Simulation summary

r2SCAN gives Sc3In2N2 (R-3m) a density of 5.68 g/cm3, a signed distance to the hull of all other phases (positive above) of 81 meV atom⁻¹, a cohesive energy (E_coh) of 5.14 eV atom⁻¹ and an electronic density of states at the Fermi level N(EF) of 0.52 per eV per atom.